Computed values

α-cristobalite SiO2(101) with a single-silanol surface concentration of 4.9 × 10¹⁴ cm⁻², reaction O-H* + O-Sn(NMe2)3* → (O)2Sn(NMe2)2* + HNMe2 (later ligand exchange; following O-H* + Sn(NMe2)4 → O-Sn(NMe2)3* + HNMe2; the grafted Sn is bonded to one O of the surface), computational cell spanning 1.63 nm^2; RPBE//r²SCAN+rVV10 (remark: r2SCAN+rVV10 missed its lab check on barriers; a higher saddle may lie on the way; the saddle covers only a later part of the step; the saddle covers only part of the step); back-reaction barrier from the surface-bound products 0.26 eV
bare InP(110) surface, etch step COF2(g) → COF (on 1 P) + F (on 1 In) (COF2 breaking its C-F bond), in-plane supercell area: 1.47 nm2; rev-vdW-DF2//r²SCAN+rVV10 (remark: not checked against measurements; the path starts from an adduct; the saddle covers only a later part of the step; the saddle covers only part of the step); activation energy of the reverse reaction 0.42 eV
diamond(111) surface, 1 ML F (one per top C atom), etch step (*C)3CF + F(g) → (*C)2CF2 + *C• (F• breaking the C-C back bond), in-plane supercell area: 0.88 nm2; rev-vdW-DF2//r²SCAN+rVV10 (remark: r2SCAN+rVV10 missed its lab check on barriers; its electronic state is in doubt; semilocal DFT tends to lower or remove radicals' barriers); activation energy of the reverse reaction 0.61 eV
β-Si3N4(0001) surface with 6.0 Cl atoms and 6.0 NH groups per nm², etch step (*N)2(*NH)SiCl + H2O(g) → (*N)2SiCl(OH)···*NH2 (H2O adding across the Si-N back bond (to *NH)), lateral cell size: 1.50 nm²; HSE06-D3(BJ)//r²SCAN+rVV10 with a CCSD(T) cluster correction (remark: r2SCAN+rVV10 missed its lab check on barriers; other bonds change too; the product isn't quite the equation's); reverse barrier height 1.59 eV
vacant oxygen site near the boundary between (001)-oriented SnO and its amorphous Al2O3 overlayer, 2.7 Å into the amorphous Al2O3 from interface 1, total charge +1, reaction: H in the O vacancy → the vacancy + H on a nearby anion; r²SCAN+rVV10 (remark: one path at one site in one model; the end is hardly a minimum; the products have a lower arrangement; not checked against measurements); reverse reaction barrier 0.02 eV; reaction energy ΔEr (EFS − EIS) 2.25 eV
H/Si(100)-(2×1) with H-Si-Si-H dimers, etch step (*Si)2(*SiH)SiBr + Br2(g) → (*Si)2SiBr2 + *SiHBr (Br2 breaking the Si-Si dimer bond), lateral cell size: 1.18 nm²; HSE06-D3(BJ)//r²SCAN+rVV10 (remark: r2SCAN+rVV10 missed its lab check on barriers; a lower path may exist; for an etchant aimed at that atom, though a free one may go elsewhere; the molecule's second half may instead land elsewhere or escape); reverse barrier height 2.68 eV
otherwise H-covered Ge(001)-2×1, reaction SiH2Cl2(g) → SiHCl2* + H* (dissociative adsorption; SiHCl2 goes to the Sn atom and H to the Ge atom) at the two atoms of one dimer (bare Ge and bare Sn), 2.56 nm² cell; RPBE//r²SCAN+rVV10 (remark: r2SCAN+rVV10 missed its lab check on barriers; one fragment hasn't reached its own site; the product isn't quite the equation's; the saddle may be that of another motion); Ea,rev (from an intermediate) 0.64 eV
threefold-coordinated Ge atom with one dangling bond and three Ge neighbours, near the interface between GeO2 and Ge(001), 1.5 Å into the Ge from interface 2, total charge 0, reaction: Ge• + H2O → Ge-OH + H; HISS (remark: one path at one site in one model; the end is hardly a minimum; the climb out of an intermediate well exceeds this barrier; more than one step, with one saddle converged; not checked against measurements); reverse reaction barrier 0.06 eV
clean (111) surface of Cu, reaction Pt(MeCp)Me3 → Pt(MeCp)Me2* + Me* (dissociative adsorption), 0.88 nm² simulation cell; rev-vdW-DF2//r²SCAN+rVV10 (remark: r2SCAN+rVV10 missed its lab check on barriers; a higher saddle may lie on the way; crowded by its periodic images; other bonds change too); activation energy of the reverse reaction 1.14 eV
F/Ge(100)-(2×1) with F-Ge-Ge-F dimers, etch step (*Ge)GeF3 + H2O(g) → *GeH + GeF3(OH)(g) (H2O breaking the last Ge-Ge back bond; once the site has reacted with 2 F2), lateral cell size: 1.28 nm²; RPBE//r²SCAN+rVV10 (remark: r2SCAN+rVV10 missed its lab check on barriers; a barrierless path may exist; a higher saddle may lie on the way; may include the relief of strain in an etched pit; other bonds change too; the saddle covers only a later part of the step; the saddle covers only part of the step); energy barrier for the back reaction from the adsorbed product complex 0.56 eV
an O vacancy near the interface of Si4O5N2 on Si(001), 4.7 Å into the amorphous Si4O5N2 from interface 1, total charge 0, reaction: among the atoms of Si-Si + HF, a step that breaks F-H and forms Si-H and Si-F; r²SCAN+rVV10 (remark: one path at one site in one model; a more direct path may be much lower; may include a change elsewhere in the stack; the products have a lower arrangement; not checked against measurements); reverse reaction barrier 3.99 eV
bare TiO2 anatase (001), etch step *TiF2 + HF(g) → *TiF2-F + H (on 1 F) (HF splitting its H-F bond; once the site has reacted with 2 HF), in-plane supercell area: 1.28 nm2; RPBE//r²SCAN+rVV10 (remark: not checked against measurements; a barrierless path may exist; a higher saddle may lie on the way; a lower path may exist; other bonds change too; the product isn't quite the equation's; the saddle may be that of another motion; the surface is metastable, as it has a lower form); activation energy of the reverse reaction 0.80 eV
bare (110) surface of In0.5Ga0.5As, etch step *GaBr + HBr(g) → *GaBr-Br + H (on 1 As), where Br is shared with Ga (HBr splitting its H-Br bond; once the site has reacted with 1 HBr), lateral cell size: 1.46 nm²; RPBE//r²SCAN+rVV10 (remark: not checked against measurements; a barrierless path may exist; a higher saddle may lie on the way; the alloy is an ordered stand-in; the molecule first splits at other atoms; the saddle covers only a later part of the step; the saddle covers only part of the step); reverse barrier height 0.19 eV
m-HfO2(-111) chlorinated to 9.2 Cl per nm², ligand transfer Cl* + Hdmae → dmae* + HCl (dmae = 2-dimethylaminoethoxide), which hands dmae to a top Hf atom (originally bonded to 4 O and 3 Cl), in-plane supercell area: 1.31 nm2; HSE06-D3(BJ)//r²SCAN+rVV10 (remark: r2SCAN+rVV10 missed its lab check on barriers; a far lower form of the product probably exists; a lower path may exist; includes the strain of a crowded layer); energy barrier of the back reaction from the adsorbed products 1.59 eV
GaF3(01-12), fivefold site, ligand transfer F* + AlH(CH3)2 → H* + AlF(CH3)2, which hands H to a top Ga atom (originally bonded to 5 F), in-plane supercell area: 2.01 nm2; rev-vdW-DF2//r²SCAN+rVV10 (remark: r2SCAN+rVV10 missed its lab check on barriers; a barrierless path may exist; a higher saddle may lie on the way; a lower path may exist; the saddle covers only a later part of the step; the saddle covers only part of the step; the saddle may be that of another motion); energy barrier of the back reaction from the adsorbed products 0.41 eV
dangling bond on an As atom bonded to two Ga and one As, near the interface of Al2O3 deposited on the As-terminated GaAs(001) surface, 1.6 Å into the GaAs from interface 2, the lower As-terminated (001) face of GaAs against Al2O3, total charge 0, reaction: As• + NH3 → As-NH2 + H; HSE06 hybrid DFT (remark: one path at one site in one model; the released atom ends up bonded, not free; an end point may not be fully relaxed; more than one step, with one saddle converged; not checked against measurements); reverse reaction barrier 1.10 eV
gallium dangling bond back-bonded to three nitrogen atoms near the interface of SiO2 on polar Al0.25Ga0.75N faces, 0.6 Å into the Al0.25Ga0.75N from interface 1, the metal face, (0001), of Al0.25Ga0.75N against SiO2, total charge 0, reaction: among the atoms of Ga-Cl + H2O, a step that breaks Al-Cl and forms Al-O; r²SCAN+rVV10 (remark: one path at one site in one model; a more direct path may be much lower; may include a change elsewhere in the stack; not checked against measurements); reverse reaction barrier 1.87 eV
bare (10-10) surface of GaN, etch step CCl4(g) → CCl3 (on 2 Ga) + Cl (on 1 Ga), where the CCl3 is held only through its Cl, with no bond from its C to the surface (CCl4 breaking its C-Cl bond), lateral cell size: 0.99 nm²; RPBE//r²SCAN+rVV10 (remark: not checked against measurements; a far lower form of the product probably exists; a structure isn't fully relaxed; the path was followed in a higher electronic state); reverse barrier height 0.07 eV
C dangling bond back-bonded to three Si atoms near the interface of SiO2 on the polar faces of 4H-SiC (model 3), 0.7 Å into the 4H-SiC from interface 2, the C face, (000-1), of 4H-SiC against SiO2, total charge 0, reaction: C• + H2 → C-H + H; r2SCAN meta-GGA (remark: one path at one site in one model; the same calculation in HSE06 missed its lab check); reverse reaction barrier 0.15 eV; reaction energy ΔEr (EFS − EIS) 0.15 eV
threefold-coordinated Si atom with one dangling bond and three Si neighbours, near the interface between HfSiO4 and Si(001), 0.6 Å into the Si from interface 1, the upper (001) face of Si against HfSiO4, total charge 0, reaction: Si• + H2S → Si-SH + H; HSE06 hybrid DFT (remark: one path at one site in one model; a route with other bond changes is lower; the released atom ends up bonded, not free; an end point may not be fully relaxed; more than one step, with one saddle converged; not checked against measurements); reverse reaction barrier 0.37 eV
clean 2×1 Ge(001) with all top-layer sites occupied by silicon, reaction BH3(g) → BH2* + H* (dissociative adsorption) at the two atoms of one dimer (bare Si and bare Si), 2.56 nm² simulation cell; r²SCAN+rVV10 (remark: this method missed its lab check on barriers; a higher saddle may lie on the way; the saddle covers only a later part of the step; the saddle covers only part of the step); activation energy of the reverse reaction 0.03 eV
unsaturated bond on a Ga atom bonded to three As atoms, close to the interface of HfO2 on GaAs(110), 1.0 Å into the GaAs from interface 1, the upper (110) face of GaAs against HfO2, total charge +1, reaction: Ga-H + H on an anion → bare Ga + H2; HSE06 hybrid DFT (remark: one path at one site in one model; not checked against measurements); reverse reaction barrier 0.34 eV
Si DB backed by three O atoms near the Si(001)/SiO2 interface, 3.1 Å into the amorphous SiO2 from interface 1, total charge 0, reaction: Si• + NH3 → Si-NH2 + H; LC-ωPBE (remark: one path at one site in one model; the bonds that change differ from those named; the products have a lower arrangement; not checked against measurements); reverse reaction barrier 0.51 eV
bare RuAl(110) surface, etch step CF4(g) → CF3 (on 2 Ru) + F (on 1 Al and 1 Ru) (CF4 breaking its C-F bond), in-plane supercell area: 1.00 nm2; r²SCAN+rVV10 (remark: not checked against measurements; its electronic state is in doubt; r2SCAN+rVV10's magnetism here may be an artefact); activation energy of the reverse reaction 2.72 eV
hydroxylated monoclinic ZrO2(-111), with 2.3 terminal OH, 2.3 bridging OH and 2.3 H2O per nm², reaction O-H* + WF6 → O-WF5* + HF (first ligand exchange), 1.33 nm² cell; r²SCAN+rVV10 (remark: this method missed its lab check on barriers; a higher saddle may lie on the way; the saddle covers only a later part of the step; the saddle covers only part of the step); back-reaction barrier from the surface-bound products 0.69 eV
zinc-blende-structure ZnS(110), clean, etch step *ZnF + HF(g) → *ZnF-F + H (on 1 S) (HF splitting its H-F bond; once the site has reacted with 1 HF), in-plane supercell area: 1.22 nm2; RPBE//r²SCAN+rVV10 (remark: not checked against measurements; a barrierless path may exist; a higher saddle may lie on the way; the saddle covers only a later part of the step; the saddle covers only part of the step); activation energy of the reverse reaction 0.24 eV
host N atom near the interface of Si3N4 on Si(001), 0.1 Å into the Si from interface 1, total charge +1, reaction: H in a bond of the channel → H on the interface's N; HISS (remark: one path at one site in one model; the products have a lower arrangement; not checked against measurements); reverse reaction barrier 1.44 eV; reaction energy ΔEr (EFS − EIS) -0.13 eV
bixbyite-structure In2O3(111) after fluorination, 10.1 F·nm⁻², etch step *InF4 + HCl(g) → *InF4-Cl + H (on 1 F) (HCl splitting its H-Cl bond), lateral cell size: 1.78 nm²; r²SCAN+rVV10 (remark: not checked against measurements; a barrierless path may exist; other bonds change too; the product isn't quite the equation's; the surface has many forms, and lower ones may exist); reverse barrier height 0.36 eV
a Ga dangling bond (backed by three As) near the interface of Al2O3 on In0.5Ga0.5As(110), 1.2 Å into the In0.5Ga0.5As from interface 1, the upper (110) face of In0.5Ga0.5As against Al2O3, total charge +1, reaction: Ga-H → bare Ga + H in a nearby bond; HISS (remark: one path at one site in one model; the bonds that change differ from those named; not checked against measurements); reverse reaction barrier 0.27 eV
a Si dangling bond (backed by one Ge, one O and one Si) near the interface of HfO2/SiO2 on Si0.5Ge0.5(001) strained to Si, 0.7 Å into the Si0.5Ge0.5 from interface 1, the upper (001) face of Si0.5Ge0.5 against SiO2, total charge 0, reaction: Si-H → H in one of that atom's back bonds; RPBE (remark: one path at one site in one model; the end is hardly a minimum; the same calculation in HSE06 missed its lab check); reverse reaction barrier 0.01 eV; reaction energy ΔEr (EFS − EIS) 1.97 eV
Ir(111), with a quarter layer of O in fcc hollows (2×2), reaction RuCp2 → C10H9Ru* + H* (dissociative adsorption), 1.02 nm² cell; r²SCAN+rVV10 (remark: this method missed its lab check on barriers; a higher saddle may lie on the way; the saddle covers only a later part of the step; the saddle covers only part of the step); activation energy of the reverse reaction 0.05 eV
V_O defect in the interface region of HfO2 on GaN(0001), 3.0 Å into the amorphous HfO2 from interface 1, the Ga face, (0001), of GaN against HfO2, total charge +1, reaction: H in the O vacancy → the vacancy + H on a nearby anion; HSE06 hybrid DFT (remark: one path at one site in one model; the products have a lower arrangement; not checked against measurements); reverse reaction barrier 0.36 eV; reaction energy ΔEr (EFS − EIS) 2.60 eV